First-principles data

| Crystal | Space group | Functional | Direction-averaged optical dielectric constant | Directionally averaged long-wavelength refractive index |
|---|---|---|---|---|
| MgCdSn2O6 | R3, rhombohedral | PBEsol | 4.372 | 2.091 |